Simulation summary

| Formula | Space group | System | Functional | Remark | Result |
|---|---|---|---|---|---|
| MoIr2 (100) surface | Pnma | 4.8 Å film | DFT (PBEsol) | - | work function Φ 5.01 eV |
| GaAlPSb | Pm | neutral P vacancy (site 2 of 3), 24-atom cell, from the pure elements | SevenNet-l3i5+D3(BJ) (machine-learned potential) | - | defect formation enthalpy ΔHf 3.43 eV |
| KC2N2I | C2/m | - | DFT (PBEsol) | - | V/N 24.9 Å³ per atom |
| CsNaPtAs2 | Cmcm | (100) surface, 10.2 Å film | HISS | - | VBM depth below vacuum 2.71 eV |
| InGaS2Se (010) surface | Cm | 3.8 Å film | hybrid DFT (HSE06) | - | calculated energy band gap 3.19 eV |
| La8Ge5Te | I-4 | neutral La monovacancy (9-fold site), 28-atom cell | DFT (r2SCAN) | - | density of states within about 0.4 eV of the Fermi energy 0.498 states/eV per atom |
| orthorhombic perovskite strontium zirconium trioxide | Pnma | Mo-for-Zr substitution, 25% Mo | SCAN | - | net spin magnetic moment per cell 2 Bohr magnetons; largest local spin magnetic moment μ_spin 1.575 Bohr magnetons |
| RbLi2BiCl6 | R-3 | Pb-for-Bi substitution, 1 in 4 | hybrid DFT (HSE06) | - | cell parameter a 6.663 Å; c 23.76 Å; average distance from the dopant site to its 6 nearest neighbors 2.701 Å; lattice volume change on a per-atom basis -0.171 % |
| In5P2As2Sb | Cm | (010) surface, 8.6 Å film | DFT (PBEsol) | - | VBM depth below vacuum 4.96 eV |
| V2CS | R-3m | neutral C monovacancy, 28-atom cell, from the pure elements | DFT (r2SCAN) | - | defect formation enthalpy ΔHf 2.17 eV |
| Rb4IrO4 (100) surface | I4/m | 4.1 Å film | DFT (r2SCAN) | not the ground state | VBM depth below vacuum 1.44 eV |
| Y2Ni4CuP3 | P-4m2 | neutral P monovacancy (5-fold site), 40-atom cell | DFT (PBEsol) | - | density of states within about 0.4 eV of the Fermi energy 0.554 states/eV per atom |
| CaY3 | P63/mmc | Hf substituting for Ca, 1 in 6 | DFT (PBEsol) | - | substitution energy -0.11 eV |
| MgSe | R3m | P substituting for Se (site 3 of 3), 1 in 12 | DFT (r2SCAN) | - | cell parameter a 4.193 Å; c 31.04 Å; average distance from the dopant site to its 4 nearest neighbors 2.558 Å; lattice volume change on a per-atom basis -0.134 % |
| Zr3GeO8 | I-42m | Be-for-Ge substitution, 1 in 4 | DD-r2SCANH | doubtful: a hybrid seldom loses a moment, so this one has probably kept a false state from its start | calculated width of the largest electronic gap close to EF 3.068 eV; calculated energy of the lowest unoccupied state relative to the highest occupied state 1.270 eV; net spin magnetic moment per cell 0.000 Bohr magnetons; largest local spin magnetic moment μ_spin 0.432 Bohr magnetons |
| MgCuP (11-20) surface | P63mc | 7.9 Å film | HSE12s | doubtful: it includes the strain energy of another functional's geometry | surface energy γ 0.73 J/m2 |